- Ru (elemental ruthenium) (P6₃/mmc), ordered alloy with Pt substituting for 1 of 16 Ru atoms, neutral Ru15Pt cell of symmetry P-6m2: r2SCAN meta-GGA mean a-axis lattice parameter in terms of the host cell 2.709 Å, average c-axis length normalized to the host unit cell 4.276 Å
- amorphous Ga-Zn oxide (Ga:Zn = 5:1), Ga atom (bonded to 4 O at 1.81 to 1.85 Å) (the 3rd highest in coupling of 3 such), defect-free, quenched sample 6: r²SCAN with semicore states (remark: such values missed their lab check; a learned potential made the glass) ⁷¹Ga quadrupole coupling C_Q (eQV_zz/h) -15.8 MHz
- initial TS of Ge–Si bond oxidation in Ge(OH)₃–SiH₃ (SiGe cluster model) by H₂SO₅ in aqueous solution, 3 further explicit waters, etchant at 1 mol/L, its parts already together, multistep oxidation; at this point: Si-O forms, Ge-Si breaks and 2 H transfers: B3LYP-D4/C-PCM Ge(central)–Si(leaving) bond length 2.453 Å, imaginary-mode frequency νi (magnitude) 167 cm^-1
- a-In–Ga–Zn–O with cation ratio In:Ga:Zn = 10:1:1, O atom (of a hydroxyl; neighbours Ga at 1.86 Å (which has 5 O), In at 2.24 Å (6 O); H at 0.996 Å; 1.0 Å from the defect) at interstitial H (charge +1; as a hydroxyl; nearest metals Ga at 2.4 Å, In at 2.6 Å, In at 2.8 Å, In at 2.9 Å and Zn at 3.2 Å): r²SCAN with a full core hole (remark: such values missed their lab check; a learned potential made the glass; includes a lasting rearrangement of the glass) shift in the O K-edge absorption threshold with respect to the same atom without the defect 2.25 eV, O K-edge XANES centroid shift (same atom, with defect minus without) 0.90 eV
- CH₃N* dissociating to CH₃* + N* on Al/Cu-terminated η2-CuAl(001) (b < c < a): rev-vdW-DF2 (remark: not checked against measurements) reaction energy for separately adsorbed reactants and products -0.18 eV
- monoclinic zirconium oxide, substitutional Os on the Zr site, charge +1, spin 3/2, about C1 symmetry, nucleus: Zr with 7 O at 2.04 to 2.35 Å, 3.38 Å from the atom with the most spin: HSE06 hybrid DFT Voronoi atomic spin population ρ 0.007 electrons, s contribution to the site's PAW-sphere spin magnetisation 0.003 electrons, Np↑ − Np↓ in the atom's PAW sphere 0.001 electrons, atomic d spin population ρd (PAW sphere) 0.004 electrons
- amorphous SiO2 with 4.1 OH per nm², etch step (*O)2SiF2 + HCl(g) + NH3(g) → (*O)SiClF2 + *OH + NH3(g) (HCl breaking the Si-O back bond, with NH3 as the proton's relay; once the site has reacted with 1 HF), at the Si that starts bonded to F at 1.57, F at 1.58, O at 1.60 and O at 1.61 Å, whose 1.61 Å bond breaks, 1.45 nm² cell: HSE06-D3(BJ)//r²SCAN+rVV10 (remark: r2SCAN+rVV10 missed its lab check on barriers; a higher saddle may lie on the way; one patch of a glass that a learned potential made; one site of one small amorphous model; the saddle covers only a later part of the step; the surface is metastable, as it has a lower form) energy of the transition state with respect to the infinitely separated reactants -0.64 eV
- polar o-HfO₂ co-doped on the cation sublattice with Y (6.25%) and V (6.25%), stress-free, one quasi-random Hf28Y2V2O64 cell, uniform polarization reversal through the tetragonal structure: DFT (PBEsol) (remark: not checked against measurements; the tetragonal structure is distorted) barrier height for polarization switching 26.0 meV per formula unit, energy difference between the reversed and initial states at fixed dopant positions -3.6 meV per formula unit, ferroelectric polarization Ps along c, half of the total reversal 2P_s 45.1 μC/cm²
- reaction WCl₅(g) + 5/2 HCOOH(g) → W(s) + 5/2 CO₂(g) + 5 HCl(g): CCSD(T) with measured sublimation enthalpies ΔH(298 K) of reaction -0.46 eV
- clean Co(0001) surface, Cl atom (bonded to 3 Co of the surface; one of 4 alike) of reacted SnCl4 (split into Sn (on Co) and 4 × Cl (on Co)), coverage 1.19 per nm²: RPBE ΔSCF on r²SCAN+rVV10 geometries (remark: its lab check passed, but had no case like this; other products may be lower) EB(Cl 2p3/2) (EF = 0, calibrated to one experimental line) 198.68 eV
- interstitial hydrogen near the HfSiO₄/Si(001) heterointerface, 7.9 Å into the Si from interface 2, the lower (001) face of Si against HfSiO4, bonded to 2 Si at charge +1, bonded to 1 Si at charge -1: HSE06 hybrid DFT (remark: one site in one model; this method missed its lab check) effective correlation energy U_eff at charge state 0 -0.10 eV
- Si-C bond of SiF₃-C₆H₅ cleaved by water in aqueous solution (a cluster model of an as-made or plasma-treated low-k film), 3 further explicit waters, in pure water, associative path: ωB97M-V/C-PCM//B3LYP-D4 (remark: this method missed its lab check) G_rel of the reactant complex (RC) at 25 °C, with the infinitely separated reactants set to zero 26.2 kJ/mol, G(TS1) − G(separated reactants) for Si–O formation at 25 °C 34.7 kJ/mol, relative Gibbs energy of the intermediate adduct (25 °C, separated reactants taken as zero) 25.5 kJ/mol, Gibbs free energy of TS2 (Si–C bond cleavage with 3 H transfers) relative to the separated reactants at 25 °C 128.1 kJ/mol, relative free energy of the product complex (PC) at 25 °C, with the sum of the isolated reactants set to zero -68.7 kJ/mol
- a-Al₂O₃/a-InGa₃Zn₂O₈ stack, Al atom (bonded to 5 O at 1.78 to 2.02 Å; 4.0 Å from the defect's centre; 0.1 Å into the amorphous InGa3Zn2O8 from the interface) at an O vacancy with added S (charge +6; 0.3 Å into the amorphous InGa3Zn2O8 from the interface) in a stack: HSE06 ΔSCF (remark: atoms' shifts narrowly missed their lab check; one small model of the interface; includes a wider rearrangement of the stack; an unsure alignment; atoms move off their sites; the passivant doesn't stay bonded at the defect; the frozen core made Al's shifts 12% off in test molecules) EB(Al 2p, with defect) − EB(Al 2p, same atom without defect) 1.10 eV
- hydroxylated anatase TiO₂(001) surface (4.7 terminal OH/nm²), C atom (in C2H3O2; bonded to 2 O and C) of the adsorbed product of the step OH* + AcOH → OAc* + H2O, coverage 0.78 per nm²: r²SCAN ΔSCF on r²SCAN+rVV10 geometries (remark: not checked against measurements; the real surface's full reconstruction is left out; the product may have lower forms; less sure, as electrons probably drifted into a level that the hole pulls down) C 1s core-electron binding energy shift (ΔCEBE) relative to C bound to 2 O and C in an isolated AcOH molecule -0.94 eV, relaxation contribution to the C 1s chemical shift, referenced to carbon bonded to 2 O and one C in the free AcOH molecule -1.94 eV
- tetragonal rutile tin(IV) oxide, In–N defect pair (In_Sn–N_O), charge +3, spin 1/2, about C1 symmetry, nucleus: In with 4 O at 1.97 to 2.23 Å and 1 N at 2.29 Å, part of the defect, 2.29 Å from the atom with the most spin: HSE06 hybrid DFT (remark: the isotropic part lacks core polarization) ¹¹⁵In isotropic hyperfine constant 54.0 MHz, b(¹¹⁵In) (A∥ = a + 2b) 19.6 MHz
- 4H-carborundum, B–Mg defect pair (B_Si–Mg_Si), 4H polytype, charge -2, C1 symmetry: RPBE at r²SCAN's lattice shortest B–C bond length at the defect 1.659 Å
- regular Si atom (as a self-trapping site) near the interface of Si4O5N2 on Si(001), 1.8 Å into the amorphous Si4O5N2 from interface 1, at a site bonded to 4 N: HISS (remark: one site in one model; shallow levels aren't counted) charge state of lowest formation energy over the whole Si band gap 0.00 e
- magnesium aluminium oxide spinel (Fd3̄m), substitutional Rh on the Mg site: HSE06 hybrid DFT d_min(Rh–O), q = 0 2.05 Å, magnitude of the Rh displacement from its lattice site for defect charge 0 0.00 Å, d_min(Rh–O), q = -1 2.09 Å, magnitude of the Rh displacement from its lattice site for defect charge -1 0.11 Å, d_min(Rh–O), q = -3 1.94 Å, magnitude of the Rh displacement from its lattice site for defect charge -3 0.81 Å
- polar orthorhombic (Pca21) ZrO2 with Ba on 3.12% of the cation sites and W on 3.12% of the cation sites, stress-free, one quasi-random Zr30BaWO64 cell, uniform polarization reversal with oxygen crossing the cation planes, through Pbcm: r²SCAN+rVV10 (remark: not checked against measurements) barrier height for polarization switching 118.7 meV per formula unit, energy difference between the reversed and initial states at fixed dopant positions 0.4 meV per formula unit, ferroelectric polarization Ps along c, half of the total reversal 2P_s 66.8 μC/cm²
- monoclinic (P21/c) Hf0.75Zr0.25O2 with Ge on 6.25% of the cation sites, stress-free, one quasi-random Hf23Zr7Ge2O64 cell: DFT (PBEsol) (remark: not checked against measurements) ⟨ε∞⟩ 5.02
- adsorbed AlH(CH₃)₂ on IrAl(110) (mixed Al/Ir termination, 15.6 Ir/nm² preadsorbed), 1.02 nm² cell: RPBE//rev-vdW-DF2 (remark: the same calculation in rev-vdW-DF2 missed its lab check on clean surfaces; a bond is so stretched that an adsorbate may be little more than its pieces; a pose with a barely broken bond is lower; an adsorbed state may be short-lived; it may split as it lands) Ead (negative = bound) -2.41 eV
- gaseous VCl3(NHtBu)⁺, singlet, cation of: (tert-butylamido)trichlorovanadium: PBE0-D3(BJ)//ωB97X-D3(BJ) (remark: the ion is at best metastable) ΔE_elec(triplet − singlet) 0.62 eV
- product complex of the gas-phase protolysis Mo((CH3)3CN)2(N(CH3)2)2 + HI → Mo((CH3)3CN)2(N(CH3)2)I + HN(CH3)2, singlet: ωB97X-D3(BJ) hydrogen–nitrogen distance for the bond that the reaction forms 1.02 Å, Mayer bond order of the new H–N bond made by the reaction 0.92
- C2/m β-Ga₂O₃ as a free-standing (100) film of 6 cation layers, indexed on a 12.2 × 3.0 × 5.8 Å cell, 2×1 cell, bare, doped with 1 Mg for Ga and 1 interstitial H per 35 Å² cell, dopants in the second cation layer: PBEsol on r²SCAN+rVV10 geometries (remark: not checked against measurements) solution energy (taking up rock-salt MgO and H2O and giving off β-Ga2O3) -0.133 eV per Mg, doping-induced change in the vacuum level difference (dopant-side surface minus opposite surface) 0.10 eV
- near-interface V_O, SiO₂ on the polar faces of Al₀.₂₅Ga₀.₇₅N, 1.8 Å into the amorphous SiO2 from interface 2, the N face, (000-1), of Al0.25Ga0.75N against SiO2, at a site bonded to 1 Ga + 1 Si: HSE06 hybrid DFT (remark: one site in one model; the defect moves or rebonds away from this site) spin-only total magnetic moment of the supercell, charge state +1 1 μB, closest Si···Ga approach across the vacancy at charge state +1 2.93 Å, largest atomic Hirshfeld spin population, on Ga, charge state +1 0.39 μB
- a Ge vacancy near the interface of SiO2 on relaxed Si0.25Ge0.75(001), 6.1 Å into the Si0.25Ge0.75 from interface 2, at a site bonded to 3 Ge + 1 Si: HSE06 hybrid DFT (remark: one site in one model) spin-only total magnetic moment of the supercell, charge state +1 1 μB, shortest Ge···Ge separation across the vacancy, charge state +1 3.41 Å, largest atomic Hirshfeld spin population, on Si, charge state +1 0.45 μB
- gas-phase addition of SiH₂Cl₂ to Nb((CH₃)₃CN)(N(CH₃)₂)3 giving Nb(SiH₂ClNC(CH₃)₃)(N(CH₃)₂)3Cl: ωB97M-V//ωB97X-D3(BJ) (remark: not checked against measurements) ΔH_rxn at 298 K -85.9 kJ/mol, ΔrG(100 °C, 1 bar) -9.1 kJ/mol, ΔrG(200 °C, 1 bar) 10.9 kJ/mol, ΔrG(300 °C, 1 bar) 30.6 kJ/mol, ΔrG(400 °C, 1 bar) 50.1 kJ/mol
- V_O near the SiO₂/Si(001) interface, model 3, 4.2 Å into the amorphous SiO2 from interface 1, at a site bonded to 2 Si: TASK (remark: one site in one model; shallow levels aren't counted) charge state of lowest formation energy over the whole Si band gap 0.00 e
- NiAl (nickel monoaluminide) (Pm3̄m), Be diffusing by the vacancy mechanism, on Ni's site, paired with a vacancy of Ni: PBEsol on r²SCAN geometries (remark: not checked against measurements) binding energy of the solute–vacancy pair (positive values mean binding) 0.02 eV
- Mg-doped polar orthorhombic (Pca2_1) ZrO₂ with Mg on 3.12% of cation sites, compensating vacancies on 1.56% and uncompensated vacancies on 1.56% of the O sites, stress-free, one quasi-random Zr31MgO62 cell, single domain, axis 1 the long one and 3 along the polarization as counted from fluorite: HSE06 hybrid DFT (remark: not checked against measurements) piezoelectric tensor component d33 -1.9 pm/V, piezoelectric tensor component d31 -3.6 pm/V, piezoelectric tensor component d32 -2.4 pm/V, piezoelectric tensor component d15 -3.7 pm/V, piezoelectric tensor component d24 8.2 pm/V, d33,f of a substrate-clamped film along the c axis -3.56 pm/V
- amorphous In-Ga oxide (In:Ga = 3:1), In atom (with a share of the trapped electrons; neighbours O at 2.15, 2.17, 2.21 and 2.27 Å; nearest metal In at 3.02 Å; 1.74 Å from the defect) at an O vacancy holding one H (charge -1; as H on metal; the missing O was bonded to 4 In; nearest metals In at 1.7 Å, In at 2.3 Å, In at 2.4 Å, In at 2.7 Å and In at 3.2 Å): r2SCAN meta-GGA (remark: a learned potential made the glass; it may ionize in a larger cell; metals trap two of the electrons, and in HSE06 such forms are almost never as stable as charge +1) change in atomic-sphere s occupancy Δns (same atom, with the defect minus without) 0.11
- glassy InGaZnO₄, O atom (bonded to 2 In and 1 Ga; to 3 In and 1 Ga without the defect; 1.75 Å from the defect) at an O vacancy (charge +2; the missing O was bonded to 3 In; nearest metals In at 2.1 Å, In at 2.2 Å, In at 2.4 Å, Ga at 3.2 Å and In at 3.3 Å): LAK on r²SCAN geometries (remark: such values missed their lab check; a learned potential made the glass; the sign means little, as η is near 1) C_Q(¹⁷O) -2.54 MHz